Na2Li2OsO6 (P-31m) | r²SCAN | EFG Vzz (Na) -0.94 ×10²¹ V/m² | sodium electric field gradient (EFG) asymmetry parameter 0.00 | unsigned quadrupole coupling constant (QCC) of Na 2.36 MHz | highest nuclear quadrupole resonance frequency of sodium 1.18 MHz | EFG Vzz (Li) 0.038 ×10²¹ V/m² | lithium electric field gradient (EFG) asymmetry parameter 0.00
magnesium selenide (Pmmn, no. 59) | HSE06 | calculated minimum direct energy gap 3.62 eV | bandgap calculated with spin–orbit coupling (SOC) 3.55 eV [lab value: MgSe (zinc blende, F-43m): band gap = 4.05 eV (300 K)]
HfAgB (Cmcm, no. 63) | r²SCAN | Hf 5d electron count per atom (filled states) 3.1 | barycentre of the filled part of the Hf 5d band referenced to the Fermi energy -2.91 eV | Ag 4d electron count per atom (filled states) 9.7 | barycentre of the filled part of the Ag 4d band referenced to the Fermi energy -5.46 eV | B 2p electron count per atom (filled states) 2.6 | barycentre of the filled part of the B 2p band referenced to the Fermi energy -4.08 eV
ScCrMn (Amm2, no. 38) | r²SCAN | density of states at the Fermi level 0.78 per eV per atom